Simulation summary

CuGe2Ir (space group Pnnm) by DFT-PBE -> ΔHf -0.09 eV per atom
AlAsSe2Te2 (space group P-6m2) by DFT-PBE (remark: doubtful: it includes the strain energy of another functional's geometry) -> ΔHf -0.09 eV per atom